wurtzite GaN (P63mc), Ca on Ga's site next to a vacancy of Ga, net spin 2 μB at charge -2 and 1 μB at charge -3 / HSE06 (remark: one charge is never the lowest (negative U); the pair isn't bound at some charges; from an extrapolated curve; such barriers missed their lab check, and real ones can be far lower) / classical activation energy for electron capture at charge -2, from the CC diagram: 0.12 eV / classical thermal barrier for hole capture from the 1D configuration-coordinate model, starting charge state -3: 1.97 eV
zinc blende CSi, Mo$_{\mathrm{Si}}$, total magnetic moment 0 μB for q = +2 and 1 μB for q = +1 / HISS (remark: from an extrapolated curve; such barriers missed their lab check, and real ones can be far lower) / classical activation energy for electron capture at charge +2, from the CC diagram: 1.99 eV